{"compound": "reaction Al(CH3CH(CH2)CH3)I2* → AlI2* + CH3CH(CH2)CH3* on Al/Cu-terminated η2-CuAl(001) (axes b < c < a)", "method": "rev-vdW-DF2", "TS Al···C distance (bond cleavage) [angstrom]": 2.75, "TS imaginary mode frequency with a frozen slab (absolute value) [1/cm]": 41, "net Bader charge of the adsorbate at the transition state [e]": -0.56, "ZPE correction to the forward barrier [eV]": -0.03}
{"compound": "reaction Al(CH3)2Cl* → Al(CH3)Cl* + CH3* on Al/Ni-terminated NiAl(110) precovered with 3.0 Me-amd per nm²", "system": "1.64 nm² cell, Me-amd: N,N'-dimethylacetamidinate", "method": "rev-vdW-DF2", "TS Al···C distance (bond cleavage) [angstrom]": 2.40, "TS imaginary mode frequency with a frozen slab (absolute value) [1/cm]": 82, "net Bader charge of the adsorbate at the transition state [e]": -0.30, "ZPE correction to the forward barrier [eV]": -0.03}
{"compound": "loss of CH₃* from Al(CH₃)* to leave Al* on the Pt(111) facet", "method": "rev-vdW-DF2", "remark": "a much lower path may exist", "TS Al···C distance (bond cleavage) [angstrom]": 2.56, "TS imaginary mode frequency with a frozen slab (absolute value) [1/cm]": 69, "net Bader charge of the adsorbate at the transition state [e]": 1.40, "ZPE correction to the forward barrier [eV]": -0.01}
{"compound": "reaction Al(iPr-amd)(C2H5)* → Al(iPr-amd)* + C2H5* on Al/Cu-terminated θ-CuAl2(101)", "system": "iPr-amd: N,N'-diisopropylacetamidinate", "method": "rev-vdW-DF2", "TS Al···C distance (bond cleavage) [angstrom]": 2.75, "TS imaginary mode frequency with a frozen slab (absolute value) [1/cm]": 71, "net Bader charge of the adsorbate at the transition state [e]": 0.28, "ZPE correction to the forward barrier [eV]": -0.01}
{"compound": "decomposition of adsorbed Al(C₂H₅)₃F to adsorbed Al(C₂H₅)₂F and adsorbed C₂H₅ on Al/Ru-terminated RuAl(110)", "method": "rev-vdW-DF2", "TS Al···C distance (bond cleavage) [angstrom]": 2.76, "TS imaginary mode frequency with a frozen slab (absolute value) [1/cm]": 70, "net Bader charge of the adsorbate at the transition state [e]": -0.06, "ZPE correction to the forward barrier [eV]": -0.02}
{"compound": "surface reaction Al(CH₃)₃F* + ZrF₃* → Al(CH₃)₂F* + Zr(CH₃)F₃* on an Al-terminated (110) slab of D0_23 ZrAl₃", "method": "rev-vdW-DF2", "remark": "the saddle is only one stage's, and another may be higher; DFT didn't follow the whole path", "TS Al···C distance (bond cleavage) [angstrom]": 3.32, "dTS(C-Zr), forming bond [angstrom]": 2.27, "TS imaginary mode frequency with a frozen slab (absolute value) [1/cm]": 86, "net Bader charge of the adsorbate at the transition state [e]": -1.02, "ZPE correction to the forward barrier [eV]": -0.01}